DFT results

We ran r²SCAN-D4//ωB97X-D3(BJ) on cleavage of the WOCl$_{4}$–C$_{2}$H$_{4}$ bond in gas-phase WOCl$_{4}$(C$_{2}$H$_{4}$) (remark: not checked against measurements) and found that its bond dissociation energy at 0 K is 0.23 eV. When the gas-phase dissociation Sb(NH2)3 → Sb(NH2)2 + NH2 is calculated with PBE0-D3(BJ)//ωB97X-D3(BJ) (remark: not checked against measurements), the bond dissociation energy at 0 K is 2.82 eV. We ran ωB97M-V//ωB97X-D3(BJ) on the gas-phase dissociation NiO(OH) → NiO + OH (remark: not checked against measurements) and found that its bond dissociation energy at 0 K is 3.49 eV. We ran CCSD(T)//ωB97X-D3(BJ) on the vapor-phase elimination of atomic O from IrO$_{2}$Br$_{2}$ to give IrOBr$_{2}$ (remark: not checked against measurements; some of this molecule's thresholds have a large triples correction) and found that its bond dissociation energy at 0 K is 3.29 eV. We ran r²SCAN-D4//ωB97X-D3(BJ) on the gas-phase dissociation CF3CH2CHF2 → CF3CH2CHF + F (parent molecule: 1,1,1,3,3-pentafluoropropane) (remark: not checked against measurements) and found that its bond dissociation energy at 0 K is 4.92 eV. We ran PBE0-D3(BJ)//ωB97X-D3(BJ) on the gas-phase dissociation Bi(OMe) → Bi + OCH3 (remark: not checked against measurements) and found that its bond dissociation energy at 0 K is 2.09 eV. When the vapor-phase elimination of atomic I from AlF$_{2}$I to give AlF$_{2}$ is calculated with PBE0-D3(BJ)//ωB97X-D3(BJ) (remark: not checked against measurements), the bond dissociation energy at 0 K is 3.40 eV. When the gas-phase dissociation SnH3(OiPr) → SnH2(OiPr) + H is calculated with CCSD(T)//ωB97X-D3(BJ) (remark: not checked against measurements), the bond dissociation energy at 0 K is 3.15 eV.